BaPd2PSb in Cm, monoclinic; DFT-PBEsol; cell volume per atom: 22.6 Å3/atom